* Pt2ZrGa in P63/mmc: r2SCAN meta-GGA nearest neighbours (Pt–Ga) 2.59 Å, nearest neighbours (Pt–Zr) 2.85 Å
* Rb₂NpCl₆ in Fm-3m: r2SCAN+U nearest neighbours (Np–Cl) 2.60 Å, nearest neighbours (Rb–Cl) 3.70 Å
* Cs₃K₃SrI₈ in R-3m: r2SCAN+rVV10 nearest neighbours (Sr–I) 3.30 Å, nearest neighbours (K–I) 3.51 Å, nearest neighbours (Cs–I) 3.80 Å
* Na2CoF4 in Pbam: r2SCAN+U nearest neighbours (Co–F) 2.00 Å, nearest neighbours (Na–F) 2.28 Å
* Cs₆Au₂IBr₃ in C2/m: r2SCAN+rVV10 nearest neighbours (Cs–Br) 3.55 Å, nearest neighbours (Cs–Au) 3.60 Å, nearest neighbours (Cs–I) 3.74 Å
* CaMg₉Rh₂ in I4₁/amd: r2SCAN meta-GGA nearest neighbours (Mg–Rh) 2.75 Å, nearest neighbours (Mg–Mg) 2.84 Å, nearest neighbours (Ca–Mg) 3.63 Å
* Mg₅Ga₄Bi in P4/mmm: r2SCAN meta-GGA nearest neighbours (Mg–Ga) 2.89 Å, nearest neighbours (Bi–Bi) 3.31 Å
* ScTi₂Fe₉ in R-3m: r2SCAN meta-GGA nearest neighbours (Fe–Fe) 2.39 Å, nearest neighbours (Ti–Fe) 2.80 Å, nearest neighbours (Sc–Fe) 2.81 Å
* BaSrCu₄Si₂ in P-6m2: r2SCAN meta-GGA nearest neighbours (Cu–Si) 2.42 Å, nearest neighbours (Sr–Cu) 2.99 Å, nearest neighbours (Ba–Cu) 3.18 Å
* C₂H₂CdIN₃S in Pbcn: r2SCAN+rVV10 nearest neighbours (N–H) 1.02 Å, nearest neighbours (C–H) 1.08 Å, nearest neighbours (C–N) 1.31 Å, nearest neighbours (C–S) 1.72 Å, nearest neighbours (Cd–N) 2.29 Å, nearest neighbours (Cd–I) 2.82 Å
* Sc2Co12B7 in P-6: r2SCAN meta-GGA nearest neighbours (Co–B) 1.98 Å, nearest neighbours (Sc–B) 2.58 Å
* Zn₃Al in Pmmm: r2SCAN meta-GGA nearest neighbours (Zn–Zn) 2.71 Å, nearest neighbours (Zn–Al) 2.74 Å
* Np₂Ti₂O₅S₂ in I4/mmm: r2SCAN meta-GGA nearest neighbours (Ti–O) 1.80 Å, nearest neighbours (Np–O) 2.48 Å, nearest neighbours (Np–S) 2.87 Å
* C₁₁H₁₃FN₂O₅ in P-1: r2SCAN+rVV10 nearest neighbours (H–O) 0.98 Å, nearest neighbours (H–N) 1.04 Å, nearest neighbours (C–H) 1.08 Å, nearest neighbours (C–O) 1.22 Å, nearest neighbours (C–C) 1.35 Å, nearest neighbours (C–F) 1.37 Å
* RbH₅P₂O₈ in C2/c: r2SCAN meta-GGA nearest neighbours (H–O) 1.00 Å, nearest neighbours (P–O) 1.51 Å, nearest neighbours (Rb–O) 2.90 Å
* PrHoS₃ in Cmcm: r2SCAN meta-GGA nearest neighbours (Ho–S) 2.65 Å, nearest neighbours (Pr–S) 2.82 Å
* Ho₃Ni₆Si₂ in Im-3m: r2SCAN meta-GGA nearest neighbours (Ni–Si) 2.38 Å, nearest neighbours (Ho–Ni) 2.78 Å
* Ca₃Mn₂O₈ in R-3m: r2SCAN+U nearest neighbours (Mn–O) 1.66 Å, nearest neighbours (Ca–O) 2.23 Å
* Nb₃Pd₂ in I4/mmm: r2SCAN meta-GGA nearest neighbours (Nb–Nb) 2.79 Å, nearest neighbours (Pd–Pd) 2.79 Å
* PdVS₂ in R-3m: r2SCAN meta-GGA nearest neighbours (Pd–S) 2.28 Å, nearest neighbours (V–S) 2.34 Å
* Pt₂ZrSi in Cmcm: r2SCAN meta-GGA nearest neighbours (Pt–Si) 2.44 Å, nearest neighbours (Zr–Si) 2.74 Å
* YFeO₃ in C2/m: r2SCAN+U nearest neighbours (Fe–O) 1.94 Å, nearest neighbours (Y–O) 2.18 Å
* YGaAl₄ in Immm: r2SCAN meta-GGA nearest neighbours (Al–Al) 2.66 Å, nearest neighbours (Y–Ga) 2.99 Å
* TmCo3B2 in P6/mmm: r2SCAN meta-GGA nearest neighbours (Co–B) 2.05 Å, nearest neighbours (Tm–B) 2.88 Å
* RbSn₃Cl₇ in C2/m: r2SCAN+rVV10 nearest neighbours (Sn–Cl) 2.80 Å, nearest neighbours (Rb–Cl) 3.21 Å
* K₄Er₃TmTe₈ in R-3m: r2SCAN+rVV10 nearest neighbours (Er–Te) 3.06 Å, nearest neighbours (Tm–Te) 3.06 Å, nearest neighbours (K–Te) 3.47 Å
* C₅H₁₀ErNO₈ in P2₁: r2SCAN+rVV10 nearest neighbours (N–H) 1.03 Å, nearest neighbours (H–C) 1.09 Å, nearest neighbours (C–O) 1.25 Å, nearest neighbours (Er–O) 2.30 Å
* V6WGe in Pm-3: r2SCAN meta-GGA nearest neighbours (V–V) 2.36 Å, nearest neighbours (V–W) 2.67 Å, nearest neighbours (V–Ge) 2.68 Å
* Sr₂Np₂O₇ in P2₁/m: r2SCAN+U nearest neighbours (Np–O) 1.94 Å, nearest neighbours (Sr–O) 2.49 Å
* NaAgC₅O₅·2H₂O in Pbcm: r2SCAN+rVV10 nearest neighbours (H–O) 0.97 Å, nearest neighbours (C–O) 1.24 Å, nearest neighbours (Ag–O) 2.32 Å, nearest neighbours (Na–O) 2.33 Å
* Ca₂NiPd₃Ga₄ in P-4m2: r2SCAN meta-GGA nearest neighbours (Ni–Ga) 2.45 Å, nearest neighbours (Pd–Ga) 2.45 Å, nearest neighbours (Ca–Pd) 3.17 Å
* Sr₂SnSe₃ in P-3m1: r2SCAN+rVV10 nearest neighbours (Sn–Se) 3.06 Å, nearest neighbours (Sr–Se) 3.10 Å